r2SCAN ΔSCF on r2SCAN+rVV10 geometries gives a C atom (in C6H18BiClSbSi2; bonded to 3 H and Si; one of 6 alike) of the adsorbed product of the step O-BiCl2* + Sb(SiMe3)3 → O-BiCl(Sb(SiMe3)2)* + SiMe3Cl (earlier: BiCl3 binds at O-H and loses Cl as HCl) on OH-terminated α-cristobalite SiO2(101) bearing 4.9 single Si–OH groups per square nanometer (at a coverage of 0.61/nm²) (remark: not checked against measurements; the product may have lower forms) an initial-state part of the C 1s shift (relative to C bonded to 3 H and Si in gaseous Sb(SiMe3)3) of 0.42 eV.
r2SCAN ΔSCF on r2SCAN+rVV10 geometries predicts that a C atom (bonded to 2 H, N and C; C-N 1.48 Å, C-C 1.52 Å; one of 3 alike) of intact adsorbed Hf(NEtMe)4 on bare, unpassivated (100) TiN (at a coverage of 0.56/nm²) (remark: not checked against measurements) has an initial-state part of the C 1s shift (relative to C bonded to 2 H, N and C in gaseous Hf(NEtMe)4, after adding the adsorbate-free surface's work function) of 0.64 eV.
r2SCAN ΔSCF on r2SCAN+rVV10 geometries predicts that a C atom (bonded to 4 C) of intact adsorbed dicobalt hexacarbonyl tert-butylacetylene on hydroxylated monoclinic HfO2(-111), with 2.3 terminal OH and 2.3 bridging OH per nm² (coverage 0.76 per nm²) (remark: not checked against measurements) has an initial-state part of the C 1s shift (relative to C bonded to 4 C in gaseous CCTBA) of 0.62 eV.
r2SCAN ΔSCF on r2SCAN+rVV10 geometries predicts that a C atom (bonded to O and Mo, and to O of the surface) of intact adsorbed Mo(CO)6 on bare, unpassivated (100) MgO (at a coverage of 0.71/nm²) (remark: not checked against measurements; a bond of the surface opens) has an initial-state part of the C 1s shift (relative to C bonded to O and Mo in gaseous hexacarbonylmolybdenum) of -0.86 eV.
r2SCAN ΔSCF on r2SCAN+rVV10 geometries gives a C atom (bonded to 3 H and Si; one of 3 alike) of intact adsorbed SiMe3(NMe2) on bare h-La2O3(0001) (at a coverage of 0.83/nm²) (remark: not checked against measurements) an initial-state C 1s binding-energy shift vs. C bound to 3 H and Si in gas-phase (dimethylamino)trimethylsilane (DMATMS) of 0.48 eV.
r2SCAN ΔSCF on r2SCAN+rVV10 geometries gives a C atom (bonded to 3 H and C) of intact adsorbed HNEtMe on (2×2)-O_hcp/Ru(0001) at θ_O = 0.25 (at a coverage of 0.99/nm²) (remark: not checked against measurements) an initial-state part of the C 1s shift (relative to C bonded to 3 H and C in gaseous HNEtMe, after adding the adsorbate-free surface's work function) of 1.45 eV.
r2SCAN ΔSCF on r2SCAN+rVV10 geometries gives a C atom (bonded to 4 F) of intact adsorbed CF4 on clean β-Si3N4(0001) slab (at a coverage of 0.67/nm²) (remark: not checked against measurements; the surface is metastable, as it has a lower form; at best metastable, as a reacted form is lower) an initial-state component of the C 1s binding energy shift with respect to C coordinated by 4 F atoms in gaseous CF4 of 1.69 eV.
r2SCAN ΔSCF on r2SCAN+rVV10 geometries predicts that a C atom (bonded to 3 H and C; one of 4 alike) of intact adsorbed Zr(NEtMe)4 on adsorbate-free Mo (110) facet (at a coverage of 0.65/nm²) (remark: not checked against measurements) has an initial-state part of the C 1s shift (relative to C bonded to 3 H and C in gaseous Zr(NEtMe)4, after adding the adsorbate-free surface's work function) of 1.69 eV.
r2SCAN ΔSCF gives a S-on-O substitution next to a C-on-O substitution in monoclinic Ga2O3 (charge 0, on the O site with 3 Ga at 1.84 to 1.94 Å, atom: C with 1 S at 1.78 Å and 3 Ga at 1.93 to 1.98 Å, part of the defect) (remark: such values missed their lab check) an initial-state contribution to the C 1s core-level shift relative to interstitial C in charge state +4 of -7.96 eV.
r2SCAN ΔSCF on r2SCAN+rVV10 geometries predicts that a C atom (in C8H13Pt; bonded to 3 H and Pt; C-Pt 2.05 Å) of the adsorbed product of the step Pt(MeCp)Me3 → Pt(MeCp)Me2* + Me* on adsorbate-free Rh (111) facet (at a coverage of 1.01/nm²) (remark: not checked against measurements; the product may have lower forms) has an initial-state part of the C 1s shift (relative to C bonded to 3 H and Pt in gaseous Pt(MeCp)Me3, after adding the adsorbate-free surface's work function) of 1.11 eV.
r2SCAN ΔSCF on r2SCAN+rVV10 geometries predicts that a C atom (in CH3In; bonded to 3 H and In) of reacted InMe3 (split into CH3In (on Pt) and 2 × CH3 (on Pt)) on adsorbate-free Pt (111) facet (at a coverage of 0.94/nm²) (remark: not checked against measurements; other products may be lower) has an initial-state part of the C 1s shift (relative to C bonded to 3 H and In in gaseous InMe3, after adding the adsorbate-free surface's work function) of 2.12 eV.
r2SCAN ΔSCF on r2SCAN+rVV10 geometries gives a C atom (in C2H5Ga; bonded to 3 H and C) of reacted GaEt3 (split into C2H5Ga (on Ir) and 2 × C2H5 (on Ir)) on adsorbate-free Ir (111) facet (at a coverage of 0.98/nm²) (remark: not checked against measurements; other products may be lower) an initial-state part of the C 1s shift (relative to C bonded to 3 H and C in gaseous GaEt3, after adding the adsorbate-free surface's work function) of 1.36 eV.